Al3In2P4Sb [P1] | WC (remark: doubtful: it includes the strain energy of another functional's geometry) | mixing enthalpy with respect to I-4 In5P4Sb and I-4 Al5P4Sb 3.702 meV atom⁻¹